DFT-r2SCAN gives Fe₃V₂Ge (P6₃/mmc) an average partial charge on vanadium by Bader partitioning of 0.90 e, an average partial charge on iron by Bader partitioning of -0.32 e and an average partial charge on germanium by Bader partitioning of -0.82 e.
DFT-r2SCAN gives Y2MgSnN (P4/mmm) an average partial charge on yttrium by Bader partitioning of 1.60 e, an average partial charge on magnesium by Bader partitioning of 1.56 e, an average partial charge on tin by Bader partitioning of -2.52 e and an average partial charge on nitrogen by Bader partitioning of -2.24 e.
DFT-r2SCAN gives CoNi₂Ge (P4/mmm) an average partial charge on nickel by Bader partitioning of -0.13 e, an average partial charge on cobalt by Bader partitioning of 0.15 e and an average partial charge on germanium by Bader partitioning of 0.12 e.
r2SCAN+rVV10 predicts that RuCsCl₆ (R3̄m) has an average partial charge on cesium by Bader partitioning of 0.89 e, an average partial charge on ruthenium by Bader partitioning of 1.59 e and an average partial charge on chlorine by Bader partitioning of -0.41 e.
r2SCAN+rVV10 gives MnCuK₂Se₄ (Fddd) an average partial charge on potassium by Bader partitioning of 0.82 e, an average partial charge on copper by Bader partitioning of 0.43 e, an average partial charge on manganese by Bader partitioning of 0.97 e and an average partial charge on selenium by Bader partitioning of -0.76 e.
r2SCAN+rVV10 predicts that NaLiB2N2H10 (P-1) has an average partial charge on sodium by Bader partitioning of 0.88 e, an average partial charge on lithium by Bader partitioning of 0.89 e, an average partial charge on boron by Bader partitioning of 1.94 e, an average partial charge on nitrogen by Bader partitioning of -1.49 e and an average partial charge on hydrogen by Bader partitioning of -0.27 e.
DFT-r2SCAN predicts that Ca3Ga2As4 (Pnnm) has an average partial charge on calcium by Bader partitioning of 1.43 e, an average partial charge on gallium by Bader partitioning of 0.65 e and an average partial charge on arsenic by Bader partitioning of -1.40 e.
r2SCAN+rVV10 predicts that C20H18N4NiO6 (P-1) has an average partial charge on nitrogen by Bader partitioning of -0.83 e, an average partial charge on hydrogen by Bader partitioning of 0.25 e, an average partial charge on nickel by Bader partitioning of 1.37 e, an average partial charge on carbon by Bader partitioning of 0.25 e and an average partial charge on oxygen by Bader partitioning of -1.25 e.
DFT-r2SCAN predicts that RbLaW2O8 (C2/m) has an average partial charge on rubidium by Bader partitioning of 0.88 e, an average partial charge on lanthanum by Bader partitioning of 2.31 e, an average partial charge on tungsten by Bader partitioning of 3.07 e and an average partial charge on oxygen by Bader partitioning of -1.17 e.
r2SCAN+U predicts that NiMgSi₂O₆ (Pbca) has an average partial charge on magnesium by Bader partitioning of 1.77 e, an average partial charge on nickel by Bader partitioning of 1.37 e, an average partial charge on silicon by Bader partitioning of 3.32 e and an average partial charge on oxygen by Bader partitioning of -1.63 e.
r2SCAN+rVV10 predicts that KCmGeS₄ (P2₁) has an average partial charge on potassium by Bader partitioning of 0.85 e, a mean net atomic charge of curium from Bader analysis of 1.89 e, an average partial charge on germanium by Bader partitioning of 1.40 e and an average partial charge on sulfur by Bader partitioning of -1.03 e.
DFT-r2SCAN predicts that SnHgYb (P6₃mc) has an average partial charge on ytterbium by Bader partitioning of 1.36 e, an average partial charge on mercury by Bader partitioning of -0.87 e and an average partial charge on tin by Bader partitioning of -0.48 e.
r2SCAN+U gives Co₂Ag₅F₁₂ (C2/m) an average partial charge on silver by Bader partitioning of 0.93 e, an average partial charge on cobalt by Bader partitioning of 1.92 e and an average partial charge on fluorine by Bader partitioning of -0.71 e.
DFT-r2SCAN gives NbLuSr₂O₆ (P2₁/c) an average partial charge on strontium by Bader partitioning of 1.62 e, an average partial charge on lutetium by Bader partitioning of 2.18 e, an average partial charge on niobium by Bader partitioning of 2.87 e and an average partial charge on oxygen by Bader partitioning of -1.38 e.
DFT-r2SCAN predicts that Ta₂Ba₃O₈ (R3̄m) has an average partial charge on barium by Bader partitioning of 1.64 e, an average partial charge on tantalum by Bader partitioning of 2.75 e and an average partial charge on oxygen by Bader partitioning of -1.30 e.
r2SCAN+U predicts that Ta3W(PO4)6 (R3) has an average partial charge on tantalum by Bader partitioning of 3.18 e, an average partial charge on tungsten by Bader partitioning of 2.25 e, an average partial charge on phosphorus by Bader partitioning of 3.92 e and an average partial charge on oxygen by Bader partitioning of -1.47 e.
r2SCAN+U predicts that ZnNi₂O₅ (C2/m) has an average partial charge on zinc by Bader partitioning of 1.38 e, an average partial charge on nickel by Bader partitioning of 1.37 e and an average partial charge on oxygen by Bader partitioning of -0.83 e.
DFT-r2SCAN gives Cu₄Ge (Imma) an average partial charge on copper by Bader partitioning of 0.02 e and an average partial charge on germanium by Bader partitioning of -0.09 e.
DFT-r2SCAN predicts that Zn₉Au₄Ca (I4/mcm) has an average partial charge on calcium by Bader partitioning of 1.51 e, an average partial charge on gold by Bader partitioning of -0.97 e and an average partial charge on zinc by Bader partitioning of 0.26 e.
r2SCAN+U predicts that ScMnAc₂O₆ (P4/mmm) has an average partial charge on manganese by Bader partitioning of 1.79 e, an average partial charge on scandium by Bader partitioning of 2.05 e, an average partial charge on actinium by Bader partitioning of 2.28 e and an average partial charge on oxygen by Bader partitioning of -1.40 e.
DFT-r2SCAN predicts that Sr2GeO4 (P21/m) has an average partial charge on strontium by Bader partitioning of 1.63 e, an average partial charge on germanium by Bader partitioning of 2.34 e and an average partial charge on oxygen by Bader partitioning of -1.40 e.
DFT-r2SCAN predicts that MgY₄S₅ (I4/m) has an average partial charge on yttrium by Bader partitioning of 1.72 e, an average partial charge on magnesium by Bader partitioning of 1.71 e and an average partial charge on sulfur by Bader partitioning of -1.72 e.
DFT-r2SCAN gives La6Ir2C (P21/c) an average partial charge on lanthanum by Bader partitioning of 1.07 e, an average partial charge on iridium by Bader partitioning of -2.26 e and an average partial charge on carbon by Bader partitioning of -1.93 e.
r2SCAN+rVV10 gives VGaSe₃ (P2₁/m) an average partial charge on gallium by Bader partitioning of 1.07 e, an average partial charge on vanadium by Bader partitioning of 1.37 e and an average partial charge on selenium by Bader partitioning of -0.81 e.